monoclinic Y<sub>2</sub>Si<sub>2</sub>O<sub>7</sub>(110) contacted by orthorhombic HfSi(210) by r2SCAN+rVV10 with HSE06 band edges (remark: this method failed a lab check: a barrier's change between two metals on one substrate) -> electron injection barrier 2.09 eV, hole injection barrier 4.52 eV
LaAl<sub>0.75</sub>Sc<sub>0.25</sub>O<sub>3</sub>–LaAlO<sub>3</sub> heterointerface, pseudomorphic on LaAl<sub>0.75</sub>Sc<sub>0.25</sub>O<sub>3</sub>(001) by a dielectric-dependent hybrid+SOC -> valence-band edge of LaAl<sub>0.75</sub>Sc<sub>0.25</sub>O<sub>3</sub> above that of LaAlO<sub>3</sub> -0.073 eV, computed energy gap of LaAl<sub>0.75</sub>Sc<sub>0.25</sub>O<sub>3</sub> 5.934 eV, computed energy gap of LaAlO<sub>3</sub> 5.466 eV